Calculated properties

Crystal & Space group & Case & Method & Mean density of states in a window of roughly ±0.2 eV centred on E$_F$ [states/eV per atom] \\
\hline
Zr$_4$InGeN$_2$ & P$\bar{6}$m2, no. 187 & - & HSE06 hybrid DFT & 0.334 \\
W$_2$NbIr & P4$_2$/mmc, no. 131 & on the lattice of Ta2NbIr & optB88-vdW & 1.255 \\
Ti$_4$IrRh & P4/mmm, no. 123 & - & r2SCAN-L & 0.426 \\
ScRuSi & P$\bar{6}$2m, no. 189 & - & GGA-PBEsol & 0.270 \\